Simulation summary

[PBEsol] Sb_4 adsorbed on NH-for-N substituted TiN(111) (the next N layer fully replaced by NH), without surface reaction (remark: the same calculation in r2SCAN+rVV10 missed its lab check; an idealized termination): energy of the heaped or upright form less the flat-lying form = -1.33 eV
[PBEsol] Cu6 cluster adsorbed on clean GaN(10-10), without surface reaction (remark: the same calculation in r2SCAN+rVV10 missed its lab check): energy of the heaped or upright form less the flat-lying form = 0.02 eV